a Si dangling bond (backed by one Ge, one O and one Si) with Sb in place of the Si near the interface of SiO2 on Si0.5Ge0.5(001) strained to Si, 0.7 Å into the Si0.5Ge0.5 from interface 2 by r2SCAN (remark: one site in one model; one charge is only metastable; the same calculation in HSE06 missed its lab check) -> ε(0/-1) − E_VBM, Si0.5Ge0.5 1.49 eV, ε(0/-2) − E_VBM, Si0.5Ge0.5 1.22 eV, ε(-1/-2) − E_VBM, Si0.5Ge0.5 0.95 eV